Simulation summary

HfZrI4Cl2 (space group C2, #5), biaxially strained by -1% in the (001) plane by OFR2 (remark: doubtful) → DOS near E_F (about ±0.2 eV) 0.428 states/eV per atom
MnFeCo4Ga2 (space group P4/mmm, #123) by HISS → DOS near E_F (about ±0.2 eV) 0.421 states/eV per atom, spin polarization around the Fermi energy -46.19 %, largest local magnetic moment (spin contribution) 3.759 μB
CoNi2Al3 (space group P4/mmm, #123) by OFR2 → DOS near E_F (about ±0.2 eV) 0.472 states/eV per atom
V5CN4 (space group R-3m, #166) by DFT-LDA → DOS near E_F (about ±0.2 eV) 0.761 states/eV per atom
ZrIrZn5 (space group P4/mmm, #123) by TM → DOS near E_F (about ±0.2 eV) 0.372 states/eV per atom
IrCu3 (space group C2/m, #12), (001) plane strained biaxially by +2%, remaining dimensions unchanged by DFT-LDA → DOS near E_F (about ±0.2 eV) 0.703 states/eV per atom, Fermi velocity averaged over the Fermi surface 3.701 10⁵ m/s
MgSc2Ir (space group P4/mmm, #123) by revTPSS → DOS near E_F (about ±0.2 eV) 0.597 states/eV per atom, Fermi velocity averaged over the Fermi surface 4.020 10⁵ m/s
Co4NiAl3 (space group P4mm, #99), shear strain of +1.12% between the [001] and [100] directions by DFT (PBEsol) → DOS near E_F (about ±0.2 eV) 0.587 states/eV per atom, spin polarization around the Fermi energy -25.74 %, largest local magnetic moment (spin contribution) 1.757 μB, strain energy per atom 0.604 meV per atom, tangential stress 1.485 GPa
Ir2Co7Ni (space group P3m1, #156), pressure: 20 GPa by DFT (PBEsol) → DOS near E_F (about ±0.2 eV) 1.067 states/eV per atom, spin polarization around the Fermi energy -9.11 %, largest local magnetic moment (spin contribution) 1.601 μB
Lu2SnSe (space group R-3m, #166) by r²SCAN-L → DOS near E_F (about ±0.2 eV) 0.259 states/eV per atom, Fermi velocity averaged over the Fermi surface 5.145 10⁵ m/s
RhFe (space group I41/amd) by r2SCAN meta-GGA → DOS near E_F (about ±0.2 eV) 0.843 states/eV per atom, Fermi velocity averaged over the Fermi surface 3.138 10⁵ m/s, spin polarization around the Fermi energy -46.07 %, largest local magnetic moment (spin contribution) 3.225 μB; vs measured: RhFe (CsCl type, Pm-3m): ordered moment = 3.3 μB (for Fe, antiferromagnetic state, low temperature, near-equiatomic)
LaTiZr6 (space group P-6m2, #187) by DFT-LDA → DOS near E_F (about ±0.2 eV) 1.054 states/eV per atom
GdCuO3 (space group R-3c, #167) by WC → DOS near E_F (about ±0.2 eV) 0.248 states/eV per atom, spin polarization around the Fermi energy -1.73 %, largest local magnetic moment (spin contribution) 6.899 μB
In2PbC (space group P63/mmc) by r2SCAN meta-GGA → DOS near E_F (about ±0.2 eV) 0.270 states/eV per atom
NiMoH6 (space group R-3m, #166) by r2SCAN meta-GGA → DOS near E_F (about ±0.2 eV) 0.326 states/eV per atom, Voigt–Reuss–Hill shear modulus 54.11 GPa, isotropic Young's modulus in the Voigt–Reuss–Hill (VRH) scheme 145.6 GPa, ν_H 0.346, polycrystalline longitudinal elastic wave velocity v_l 6.261 km/s, aggregate shear-wave velocity V_S 3.040 km/s
Sn2VSe5S (space group Cm) by DFT-LDA → DOS near E_F (about ±0.2 eV) 0.529 states/eV per atom, spin polarization around the Fermi energy 55.68 %, largest local magnetic moment (spin contribution) 0.919 μB
Hf2IrSi2 (space group C2/m) by vdW-DF-cx → DOS near E_F (about ±0.2 eV) 0.467 states/eV per atom
Ti6Ga2C (space group P4/mmm, #123) by r2SCAN meta-GGA → DOS near E_F (about ±0.2 eV) 0.947 states/eV per atom, Voigt–Reuss–Hill shear modulus 82.06 GPa, isotropic Young's modulus in the Voigt–Reuss–Hill (VRH) scheme 206.0 GPa, single-crystal elastic constant C11 260.6 GPa, single-crystal elastic constant C12 83.70 GPa, single-crystal elastic constant C13 93.95 GPa
nickel diselenide (space group P63/mmc, #194) by LDA (VWN) → DOS near E_F (about ±0.2 eV) 0.574 states/eV per atom
CoNiGe2Si2 (space group R3m), at 2.5 GPa by DFT (PBEsol) → DOS near E_F (about ±0.2 eV) 0.210 states/eV per atom
Pd2NiSi4 (space group C2/m, #12), -0.8% [100] uniaxial strain by HSE06 hybrid DFT → DOS near E_F (about ±0.2 eV) 0.265 states/eV per atom, strain energy per atom 0.340 meV per atom, axial stress under uniaxial loading (tensile positive) -0.770 GPa
SmScP2 (space group R-3m, #166), in the unit cell of LaScP2 by WC → DOS near E_F (about ±0.2 eV) 3.596 states/eV per atom, Fermi velocity averaged over the Fermi surface 0.559 10⁵ m/s, spin polarization around the Fermi energy 94.34 %, largest local magnetic moment (spin contribution) 5.364 μB
YV2Ru3 (space group P4/mmm, #123) by DFT (PBEsol) → DOS near E_F (about ±0.2 eV) 0.916 states/eV per atom
L12 titanium trialuminide (space group Pm-3m, #221), uniaxially strained by -3% along [110], zero transverse strain by HSE06 hybrid DFT → DOS near E_F (about ±0.2 eV) 0.436 states/eV per atom, Fermi velocity averaged over the Fermi surface 6.470 10⁵ m/s, strain energy per atom 10.06 meV per atom, axial stress under uniaxial loading (tensile positive) -7.401 GPa
TiNi2Al (space group Fm-3m) by DFT-LDA → DOS near E_F (about ±0.2 eV) 0.847 states/eV per atom, Fermi velocity averaged over the Fermi surface 3.074 10⁵ m/s
Nb3MoRu2 (space group P4/mmm, #123) by DFT-LDA (remark: doubtful) → DOS near E_F (about ±0.2 eV) 0.772 states/eV per atom
Bi (space group Pnma) by DFT (PBEsol) → DOS near E_F (about ±0.2 eV) 0.447 states/eV per atom, Fermi velocity averaged over the Fermi surface 6.095 10⁵ m/s
Hf5AlRh4 (space group P4/mmm, #123) by BEEF-vdW → DOS near E_F (about ±0.2 eV) 0.812 states/eV per atom
Co3Rh5 (space group P4/mmm), on the lattice of Co3Pd5 by DFT (PBEsol) → DOS near E_F (about ±0.2 eV) 1.645 states/eV per atom, spin polarization around the Fermi energy -1.14 %, largest local magnetic moment (spin contribution) 1.678 μB
Ba2Pt6Si (space group C2/m), on the lattice of Ca2Pt6Si by DFT (PBEsol) → DOS near E_F (about ±0.2 eV) 0.292 states/eV per atom
Sc2FeGa4Sn2 (space group I4/mmm, #139), biaxially strained by +1.5% in the (001) plane by HSE06 hybrid DFT → DOS near E_F (about ±0.2 eV) 0.209 states/eV per atom
Pt2Ni3Pb4 (space group P3m1, #156), pressure: 3 GPa by DFT (PBEsol) → DOS near E_F (about ±0.2 eV) 0.509 states/eV per atom